DFT results

We ran WC on Fe_Ge (site 1 of 2) in tetragonal YGe2NbO8 in #119 (on 1 of 6 sublattice sites) (remark: doubtful) and found that its cell spin magnetic moment is 4 μ_B.
We ran r2SCAN+D3(BJ) on neutral V_Ge in orthorhombic KNaGeO3 in #33 (supercell of 48 atoms) and found that its cell spin magnetic moment is 2 μ_B and its largest single-site spin moment (m_max) is 0.714 μ_B.